- CuCo2Ti (P4/mmm, no. 123): DFT (r2SCAN) total magnetic moment per atom 0.2 μ_B/atom
- PdCoZr4P2 (Pm, no. 6): DFT (r2SCAN) total magnetic moment per atom 0.0 μ_B/atom
- MoCo2Si (P4/mmm, no. 123): DFT (r2SCAN) total magnetic moment per atom 0.3 μ_B/atom
- Zr5MgSc2 (Amm2, no. 38): DFT (r2SCAN) total magnetic moment per atom 0.1 μ_B/atom
- CrPd6Cu5 (Cmmm): DFT (r2SCAN) total magnetic moment per atom 0.0 μ_B/atom
- MnHfB4 (P6/mmm, no. 191): DFT (r2SCAN) total magnetic moment per atom 0.0 μ_B/atom
- NiF3 (P2/m, no. 10): r2SCAN+U+rVV10 total magnetic moment per atom 0.5 μ_B/atom
- AmRb4O4 (C2/m, no. 12): r2SCAN+rVV10 total magnetic moment per atom 0.0 μ_B/atom
- TiMnGeO6 (P4_2nm, no. 102): r2SCAN+U total magnetic moment per atom 0.3 μ_B/atom
- In2NiBa6 (P2_1/c, no. 14): DFT (r2SCAN) total magnetic moment per atom 0.2 μ_B/atom
- PdTi2N (R3m, no. 160): DFT (r2SCAN) total magnetic moment per atom 0.1 μ_B/atom
- In2Mg3Sc3 (Amm2, no. 38): DFT (r2SCAN) total magnetic moment per atom 0.0 μ_B/atom
- AgScLa2 (P4mm, no. 99): DFT (r2SCAN) total magnetic moment per atom 0.0 μ_B/atom
- Mn2TiO4 (P4322): r2SCAN+U total magnetic moment per atom 0.0 μ_B/atom; vs measured: Mn2TiO4 (spinel, Fd-3m): saturation moment per atom = 0.071 μB (4.2 K, saturation)
- Cr3MnNa3O8 (R-3m, no. 166): r2SCAN+U total magnetic moment per atom 0.0 μ_B/atom
- In3Hf2Sc (P4/mmm, no. 123): DFT (r2SCAN) total magnetic moment per atom 0.0 μ_B/atom